We ran RPBE//rev-vdW-DF2 on atomic H adsorbed on Ru(0001) precovered with 0.6 cymene per nm² (1.59 nm² cell, cymene: p-cymene) (remark: the same calculation in rev-vdW-DF2 missed its lab check on clean surfaces) and found that its energy of formation from H2(g) is -0.41 eV.
We ran r2SCAN+rVV10 on Cr (single atom) / free-standing 1L h-BN with tetravacancy (1 N + 3 adjacent atoms missing) (remark: not checked against measurements; the atom falls into the opening, which then holds it; leaving the opening costs more) and found that its through-plane migration barrier across the sheet from the landing site is 0.00 eV.
We ran PBEsol + Boltzmann transport with a constant mean free path on Tl-1212 TlSr2CaCu2O7 (r2SCAN-relaxed structure) (remark: the same calculation in r2SCAN missed its lab check; so anisotropic that a polycrystal's value can lie far from the mean) and found that its Hall carrier concentration n_H at 295 K (from the magnitude of the mean R_H) is 1.01 ×10²² cm⁻³ and its Hall mobility at 295 K normalized to a 1 nm mean free path is 1.67 cm²/Vs.
When a C atom (in C2HF3O2; bonded to 3 F and C) of reacted CF3COOH (inserted into a surface Si-Si bond) on Si(100)-(2×1), with one Cl on each dimer atom (coverage 0.85 per nm²) is calculated with PBEsol ΔSCF on r2SCAN+rVV10 geometries (remark: not checked against measurements; other products may be lower; less sure, as electrons probably drifted into a level that the hole pulls down), the C 1s core-electron binding energy shift (ΔCEBE) relative to C bound to 3 F and C in an isolated CF3COOH molecule is -1.76 eV.
When the gas-phase dissociative electron attachment e⁻ + Mg(SMe)2 → Mg(SMe)⁻ + SMe is calculated with CCSD(T)//ωB97X-D3(BJ) (remark: not checked against measurements), the thermochemical reaction threshold ΔE(0 K) is 1.79 eV.
When the gas-phase reaction RuO4 + SiH(OSiH3)3 → RuO2(OSi(OSiH3)3)(OH) (second reactant: a molecular model of a hydride; surface modeled: silica) is calculated with PW6B95-D3(BJ)//ωB97X-D3(BJ) (remark: not checked against measurements), the activation enthalpy ΔH‡ at 298 K for the singlet pathway from isolated reactants is 26.1 kJ mol⁻¹.
We ran r2SCAN molecular dynamics on the recoil ejection of OH from the surface of α-cristobalite SiO2(101) with 4.9 single silanols per nm² (T = 0 K, supercell area 1.63 nm², one trajectory following a 7.357 eV outward normal recoil of the whole OH species, with its O atom 0.18 Å deeper than the topmost atom and 1 O–Si bond to the surface) and found that its net potential-energy increase ΔE_p after 6.15 fs is 1.74 eV, its net potential-energy increase ΔE_p after 13.55 fs is 3.72 eV, its net potential-energy increase ΔE_p after 22.46 fs is 5.09 eV, its net potential-energy increase ΔE_p after 35.96 fs is 5.78 eV, its net potential-energy increase ΔE_p after 50.96 fs is 6.25 eV and its net potential-energy increase ΔE_p after 70.46 fs is 6.54 eV.
We ran PBE0-D3(BJ)/SMD//B3LYP-D4 on the aqueous oxidation of the Si-H bond of SiH(SiH3)2-H (a cluster model of silicon) by H2O2 with F⁻ (3 further explicit waters, etchant at 1 mol/L, its parts already together, multistep oxidation) (remark: this method missed its lab check) and found that its effective activation Gibbs energy at 25 °C (maximum rise above the lowest preceding minimum, reactants included) is 109.5 kJ mol⁻¹ and its log10 of the pseudo-first-order Eyring rate constant per bond in s⁻¹ at 25 °C and 1 mol/L preassociated etchant is -6.4.